ZrV$_{2}$O$_{6}$Cl$_{2}$ in #164 | HSE06 | calculated minimum direct energy gap 3.88 eV
K$_{2}$LuInSe$_{4}$ in #166 | HSE06 | calculated minimum direct energy gap 2.32 eV
Ca$_{2}$AgTcO$_{6}$ in #14 | r²SCAN | calculated minimum direct energy gap 0.52 eV
PbHgSeCl$_{2}$ in #63 | HSE06 | calculated minimum direct energy gap 2.57 eV